With PET-MAD-S 1.6 (machine-learned potential), we obtain for Cd2SSe in R-3m a volume of 22 Å^3/atom.